Calculated properties

- clean Si₀.₅Ge₀.₅(100)-p(2×2) with buckled dimers, C atom (in CO; bonded to O, and to Si of the surface) of reacted Mo(CO)6 (split into C5MoO5 (on Ge and Si) and CO (on Si)), θ = 0.82 nm⁻²: r2SCAN ΔSCF on r2SCAN+rVV10 geometries (remark: its lab check passed, but had no case like this; one random arrangement of the alloy; other products may be lower; less sure, as electrons probably drifted into a level that the hole pulls down) core-level C 1s binding energy (from the vacuum level of the adsorbate-free surface, calibrated to one measured line) 291.58 eV
- the reaction Al(CH3CH(CH2)CH3)F2* → Al(CH3CH(CH2)CH3)F* + F* on Al/Ru-terminated RuAl(110): optB88-vdW//rev-vdW-DF2 (remark: the same calculation in rev-vdW-DF2 missed its lab check; the top lies below the separated reactants or products) activation barrier from the adsorbed reactant 0.45 eV, energy of the transition state relative to the gas-phase reactant -1.45 eV
- hydroxylated α-Al₂O₃(0001) surface with 15.3 bridging OH groups per nm², band of the symmetric Mo-F stretch of F bonded to Mo (one mode per cell) at the reacting site after the step O-H* + O-MoF5* → (O)2MoF4* + HF (earlier: MoF6 binds at O-H and loses F as HF), cell area 1.4 nm²: rev-vdW-DF2 (remark: not checked against measurements; the product may have lower forms; less sure, as it couples to atoms that were held) infrared intensity (per cell, field normal to the surface) 41 km/mol
- PtF3 adsorbed on Pt(111): RPBE//rev-vdW-DF2 (remark: the same calculation in rev-vdW-DF2 missed its lab check on binding energies) harmonic free energy of adsorption at 10 Pa (200 °C) -0.88 eV, harmonic free energy of adsorption at 10 Pa (300 °C) -0.60 eV, harmonic free energy of adsorption at 10 Pa (400 °C) -0.31 eV
- amorphous Ta₂O₅ with a surface OH density of 4.7 nm⁻², C atom (in C9H17N2Zr; bonded to 3 H and N; one of 4 alike) of the adsorbed product of the step O-H* + ZrCp(NMe2)3 → O-Zr(C5H5)(NMe2)2* + HNMe2, θ = 0.79 nm⁻²: PBEsol ΔSCF on r2SCAN+rVV10 geometries (remark: not checked against measurements; one small patch, and a learned potential made the glass; the surface is metastable, as it has a lower form; the product may have lower forms) core-level C 1s binding-energy shift (relative to C bonded to 3 H and N in gaseous ZrCp(NMe2)3) -0.23 eV
- β-Si₃N₄(0001) bearing 6.0 NH₂ groups and 6.0 NH groups per nm², reaction N-AlMe(OiPr)* + NH3 → N-Al(NH2)(OiPr)* + CH4 (co-reactant's ligand exchange; following N-H* + AlMe2(OiPr) → N-AlMe(OiPr)* + CH4; the grafted Al is bonded to one N and two NH2 of the surface), 1.50 nm² surface cell: RPBE//r2SCAN+rVV10 (remark: r2SCAN+rVV10 missed its lab check on barriers; a lower path may exist) activation barrier (largest rise from a minimum to a saddle) 1.22 eV, reverse barrier (largest rise from a minimum to a saddle) 2.11 eV
- SiH2Cl2 adsorbed on AlN(0001), with OH on three in four of the top Al atoms and H2O on the rest, coverage 1.00 per nm², reacted: split into SiH2Cl (on O) and Cl (unbound), 1 Si-Cl bond opened: ωB97M-V//r2SCAN+rVV10 (remark: not checked against measurements; the slab has an unscreened polarization field; the surface is metastable, as it has a lower form; other products may be lower) reactive adsorption energy from the gas (negative if exothermic) -1.22 eV
- CH₃CH₂I* dissociation to CH₃CHI* and H* on the PhEt-covered Mo(110) surface (1.7 PhEt/nm²), 1.75 nm² cell, PhEt: ethylbenzene: harmonic transition-state theory on RPBE//rev-vdW-DF2 (remark: the barrier may be far too high, as the path may not begin at the reactant's lowest pose; the layer rearranges into a higher form than its reference, and a lower one may exist; the search may have missed a lower arrangement of the layer; the path may rise further; any barrier to entering the layer is left out; only an estimate, as no saddle converged; further bonds break past the saddle) log10 of the reaction probability per collision from the gas (300 °C, if the layer doesn't block it) -18.6
- In in place of one N atom 2.4 Å below the N-terminated ε-TaN(10-11) surface: rev-vdW-DF2 (remark: this method missed its lab check on pure metals; metastable, as a structure with a displaced host atom lies over 1 eV lower; reference state: metastable, as a structure with a displaced host atom lies over 1 eV lower) segregation energy (from the like site 4.8 Å deep, negative if this site is favored) -1.02 eV
- TiSi2 in Cmcm, Sn migration by the vacancy mechanism, on Si's site, paired with a vacancy of Si, axes a < c < b: RPBE on r2SCAN geometries (remark: not checked against measurements) solute-vacancy binding energy (positive if they attract) 0.31 eV
- bare bixbyite-type Y₂O₃(111), reaction YCl3(en)* + 3 H* (on O) → Y vacancy holding 3 H + YCl3(en)(g) (en = ethylenediamine) at a top Y atom (originally bonded to 5 O), 1.94 nm² surface cell: HSE06-D3(BJ)//r2SCAN+rVV10 (remark: not checked against measurements; a state may be metastable) desorption energy of the etch product 6.35 eV
- interstitial B at the coincidence interface of C54 TiSi2(001) with N-terminated wurtzite AlN(000-1), most stable interstitial site, one solute atom per 0.79 nm², matched at 4:9 surface cells, rotated by 0.1°, AlN strained by 2.5% and 1.9%, with a the shortest axis and c the longest: r2SCAN (remark: not checked against measurements; an idealized interface, with no sites tried inside the AlN) segregation energy from an interstitial site in bulk TiSi2 (negative if bound) -1.97 eV
- a Ga dangling bond (backed by two As and one O) near the interface of Al2O3 on cation-terminated In0.5Ga0.5As(001), 0.5 Å into the In0.5Ga0.5As from interface 2, the lower cation-terminated (001) face of In0.5Ga0.5As against Al2O3, total charge 0, reaction: Ga-H + HCl → Ga-Cl + H2: r2SCAN (remark: one path at one site in one model; not checked against measurements) reaction energy from separated reactants to separated products -1.10 eV
- monoclinic HfO₂, barium-hydrogen pair (Ba_Hf–Hᵢ), charge 0, spin 1/2, about C1 symmetry, nucleus: O with 1 O at 2.04 Å and 4 Hf at 2.12 to 2.77 Å, with the most spin: HSE06 (remark: this charge is never the stable one) isotropic ¹⁷O hyperfine coupling a -84.5 MHz, axial ¹⁷O hyperfine coupling b (A∥ = a + 2b) -87.4 MHz, quadrupole coupling eQVzz/h of ¹⁷O -7.60 MHz, field-gradient asymmetry η 0.11, net spin on the atom (in its Voronoi cell) 0.530 electrons, net s spin on the atom (in its PAW sphere) 0.014 electrons
- diffusion of the Si vacancy along the coincidence interface of tetragonal WSi2(110) with Si-terminated 3C-SiC(111), 4:9 coincidence cell, rotation angle 0.2°, SiC strained by -1.7% and -2.5%: PBEsol (remark: the same calculation in r2SCAN missed its lab check; an idealized interface) migration barrier in the easiest direction minus the bulk's, plus the segregation energy 0.21 eV
- diffusion of the interstitial C along the coincidence interface of NiAl(110) with Ta-terminated WC-type TaN(0001), matched at 13:20 surface cells, rotated by 16.1°, TaN strained by 1.5% and -0.6%: r2SCAN (remark: this method missed its lab check; an idealized interface) migration barrier (along [001]) 1.48 eV, migration barrier (along [1-10]) 1.48 eV, migration barrier in the easiest direction minus the bulk's 1.05 eV, migration barrier in the easiest direction minus the bulk's, plus the segregation energy -1.96 eV